PBEsol predicts that CaYZn4 (space group Immm, #71) has an E_form of -0.33 eV/atom.